amorphous indium gallium zinc oxide with an atomic ratio of In:Ga:Zn = 2:1:2, O atom (bonded to 2 In and 1 Zn; 2.99 Å from the defect) at an O vacancy holding two H (charge 0; as two H on metals; the missing O was bonded to 1 In, 1 Ga and 1 Zn; nearest metals Ga at 1.7 Å, Zn at 2.1 Å, In at 2.2 Å, Zn at 3.4 Å and Ga at 3.5 Å)
functional: LAK on r2SCAN geometries
remark: such values missed their lab check; a learned potential made the glass
C_Q(¹⁷O): 5.17 MHz

a 6-atom Rh cluster on Si(111), with one CH3 on each top Si atom, lowest form found, unreacted with the surface
functional: PBEsol
remark: the same calculation in r2SCAN+rVV10 missed its lab check; may include a change of the surface itself; an atom lies within the surface; the lowest form lies wholly beneath the top layer; a cluster reacted with the surface in this method; the flat form isn't level
average adatom–adatom binding energy per atom of the cluster, isolated-adatom reference (positive = attractive): 0.90 eV
ΔE for detaching one adatom to infinite separation on the surface: 1.11 eV